Calculated properties

## a free-standing (110) film of 6 cation layers cut from tetragonal (P42/nmc) HfO2, indexed on a 3.6 × 3.6 × 5.2 Å cell, with 1 × (O added as a peroxide) on each face per 26 Å² cell
r2SCAN+rVV10 results
remark: not checked against measurements; it may have no barrier to the lower form; only metastable; the k-mesh can miss a band edge
ionisation potential averaged over the two faces: 7.41 eV
E<sub>ea</sub> averaged over the two sides: 2.98 eV
theoretical E<sub>gap</sub> (counting any surface states): 4.43 eV

## vacuum-separated ZrO<sub>2</sub> (-111) slab containing 5 cation layers and constructed from the monoclinic structure (space group P21/c), 1 added O (peroxo) per side per 44 Å² cell
one-shot HSE06 on r2SCAN+rVV10 orbitals and geometries results
remark: not checked against measurements; the k-mesh can miss a band edge
ionisation potential averaged over the two faces: 8.05 eV
E<sub>ea</sub> averaged over the two sides: 2.71 eV
theoretical E<sub>gap</sub> (counting any surface states): 5.34 eV